DFT-r2SCAN run on Y2SbO2 (No. 139) finished: average QTAIM atomic volume of Y = 14.2 Å^3, average QTAIM atomic volume of Sb = 43.3 Å^3, average QTAIM atomic volume of O = 13.2 Å^3
DFT-r2SCAN run on Ti2Mn2Fe2GeSi (P-4m2) finished: average QTAIM atomic volume of Ti = 10.2 Å^3, average QTAIM atomic volume of Mn = 12.6 Å^3, average QTAIM atomic volume of Fe = 13.3 Å^3, average QTAIM atomic volume of Ge = 17.6 Å^3, average QTAIM atomic volume of Si = 16.5 Å^3